First-principles data

With r²SCAN, we obtain for Bi₃Rh₄La₂ in Cmce, No. 64 a ratio of absorption cross-section to particle volume for a small sphere suspended in water at wavelengths of 400 to 700 nm of 14 μm²/μm³ and a ratio of absorption cross-section to particle volume for a small sphere suspended in water at wavelengths of 700 to 1350 nm of 5.2 μm²/μm³. With r²SCAN, we obtain for Zn₂IrBa₂ in C2/m, No. 12 a ratio of absorption cross-section to particle volume for a small sphere suspended in water at wavelengths of 400 to 700 nm of 19 μm²/μm³ and a ratio of absorption cross-section to particle volume for a small sphere suspended in water at wavelengths of 700 to 1350 nm of 7.5 μm²/μm³.